DFT results

The reaction N-H* + Fe(iPr-amd)2 → N-Fe(iPr-amd)* + HiPr-amd (first ligand exchange; iPr-amd = N,N'-diisopropylacetamidinato) on β-phase Si₃N₄(0001) with surface group densities of 6.0 nm⁻² (NH₂) and 6.0 nm⁻² (NH) (surface supercell of 1.50 nm²) was studied in r²SCAN+rVV10, where its length of the new Fe-N bond in the product equals 1.97 Å.